Calculated properties

Sc3S4 (Cmmm) / r2SCAN / ΔEf: -2.22 eV per atom
Ti4AlGa (Cmmm) / r2SCAN / ΔEf: -0.35 eV per atom
Zn2CdMgSe4 (I-42m) / MACE-MPA-0 (machine-learned potential) / ΔEf: -0.82 eV per atom
Al2SeS (R3m) / r2SCAN+rVV10 / ΔEf: -0.93 eV per atom
Co6MnTi (P4/mmm) / MACE-MPA-0 (machine-learned potential) / ΔEf: -0.11 eV per atom
Ti4WC4N (R-3m) / r2SCAN / ΔEf: -1.05 eV per atom
ScAuHg (P4/mmm) / TM / ΔEf: -0.53 eV per atom
Bi2LaCu2Ag (P-3m1) / vdW-DF-C09 / ΔEf: -0.19 eV per atom